Simulation summary

monoclinic Ag2CsIBr2 (space group No. 11) by HSE06 -> calculated bandgap energy 3.13 eV
EuBi2O4At (space group P4/mmm) by r²SCAN -> calculated bandgap energy 0.00 eV